Ca₂HgSi (Fm-3m) by HISS+SOC -> lowest ω_opt(Γ) (< 0 if imaginary) 80.02 cm^-1